compound & symmetry & case & method & remark & interaction energy of the pair (negative for attraction) [eV] \\
\hline
Sc$_2$PdPt$_8$Bi & Cm & pair in the close arrangement & BEEF-vdW & doubtful: it includes the strain energy of another functional's geometry & -0.240 \\
Rb$_2$Sr$_4$Bi$_2$O$_9$F & Pmmm & mid pair & SevenNet-0 (machine-learned potential) & doubtful: the cell's symmetry or starting geometry may have kept it from a lower structure & 0.894 \\
Ir$_4$NbSn$_7$ & Fd$\bar{3}$m & pair in the far arrangement & HSE & doubtful: it includes the strain energy of another functional's geometry & 0.386 \\
Cs$_3$Li$_3$Fe$_3$AsS$_5$ & P1 & mid pair & r²SCAN+rVV10 & doubtful: it includes the strain energy of another functional's geometry & -0.003 \\
Hf$_2$Zr$_6$AsP$_7$ & Fmm2 & pair in the close arrangement & HSE & doubtful: it includes the strain energy of another functional's geometry & -0.028 \\
Hf$_2$Pd$_2$Te$_7$Cl & Cm & pair in the far arrangement & MACE-MPA-0 (machine-learned potential) & doubtful: it includes the strain energy of another functional's geometry & -0.811 \\
In$_2$Ta$_2$CO$_7$ & P1 & pair in the far arrangement & CHGNet 0.3.0+D3(BJ) (machine-learned potential) & - & -1.027 \\
Ni17Si & Amm2 & close pair & r²SCAN & doubtful: it includes the strain energy of another functional's geometry & 0.173 \\
Hf$_7$Nb$_{12}$Mo$_2$W$_7$C$_{21}$ & R3 & pair in the far arrangement & r²SCAN & doubtful: the cells may differ in a second way, such as a distortion that only some of them made, so their differences needn't come from the stated change & 0.933 \\
Yb$_9$Si$_{13}$Ge$_2$ & R3 & pair in the far arrangement & HSEsol & doubtful: it includes the strain energy of another functional's geometry & -0.001 \\
Mg$_{10}$NiRh$_7$Bi$_2$ & I4/mmm & pair in the close arrangement & PET-MAD-S 1.6 (machine-learned potential) & - & 0.066 \\
In$_7$GaGeP$_7$ & P1 & pair in the far arrangement & HSE & doubtful: it includes the strain energy of another functional's geometry & -0.007 \\
Ag4Hg2Ge2PS7 & C2 & middle pair & HSE & doubtful: it includes the strain energy of another functional's geometry & -0.065 \\
Ca2Ta25C27 & R-3m & far pair & CHGNet 0.3.0 (machine-learned potential) & - & 0.093 \\
Mg$_{12}$CSe$_{11}$ & R3 & pair in the far arrangement & HSE & doubtful: it includes the strain energy of another functional's geometry & -0.236 \\
GaAl3B4CN7 & P1 & close pair & GGA-PBEsol & doubtful: the cells may differ in a second way, such as a distortion that only some of them made, so their differences needn't come from the stated change & -2.643 \\
W$_8$Ge$_2$GaSi$_{13}$ & Imm2 & pair in the far arrangement & mBEEF & doubtful: it includes the strain energy of another functional's geometry & 0.321 \\
Nb$_5$AsTe$_2$ & Pm & pair in the far arrangement & r²SCAN+SOC & doubtful: it includes the strain energy of another functional's geometry & -1.152 \\
CrFe$_8$Ge$_3$ & C2 & pair in the close arrangement & r²SCAN & doubtful: it includes the strain energy of another functional's geometry & -0.079 \\
HfZr$_9$Ga$_6$O$_2$ & Amm2 & pair in the close arrangement & optPBE-vdW & doubtful: it includes the strain energy of another functional's geometry & 0.003 \\
Cu$_4$Zn$_2$Si$_2$TeSe$_7$ & P1 & pair in the close arrangement & HSE & doubtful: the reference from which the result counts may be unsound & 0.145 \\
W$_4$Ir$_4$MnCo$_7$ & Cm & pair in the close arrangement & GGA-PBEsol & doubtful: the reference from which the result counts may be unsound & -0.011 \\
Sc$_{25}$Cd$_2$N$_{27}$ & R$\bar{3}$m & pair in the far arrangement & BEEF-vdW & doubtful: it includes the strain energy of another functional's geometry & -0.003 \\
Zr$_{10}$Ti$_2$PdIn$_3$ & Pmm2 & pair in the close arrangement & HSEsol & doubtful: it includes the strain energy of another functional's geometry & -0.081 \\
Hg$_5$BiTe$_6$ & P1 & pair in the far arrangement & PET-OMAD-S (machine-learned potential) & - & -0.272 \\
Ru$_7$SSi$_8$ & P1 & mid pair & HSE & doubtful: it includes the strain energy of another functional's geometry & -1.236 \\
Hg$_2$Zn$_6$Se$_5$STe$_2$ & P1 & pair in the close arrangement & HSE & doubtful: the reference from which the result counts may be unsound & -0.079 \\
Zr$_6$Ni$_2$Si$_5$Ge & P1 & mid pair & CHGNet 0.3.0 (machine-learned potential) & doubtful: the cells may differ in a second way, such as a distortion that only some of them made, so their differences needn't come from the stated change & 0.139 \\
Ga$_6$Al$_9$As$_2$P$_{10}$Sb$_3$ & P1 & pair in the far arrangement & r²SCAN & doubtful: the reference from which the result counts may be unsound & 0.023 \\
Zr$_2$Rh$_{25}$ & I4/mmm & mid pair & LDA & doubtful: it includes the strain energy of another functional's geometry & -0.012 \\
Cd$_9$Hg$_6$Te$_2$Se$_{13}$ & Cm & pair in the far arrangement & MS0 & doubtful: it includes the strain energy of another functional's geometry & -0.202 \\
Ca$_4$Ta$_4$SO$_{13}$ & Pmm2 & mid pair & sX-LDA & doubtful: it includes the strain energy of another functional's geometry & -2.305 \\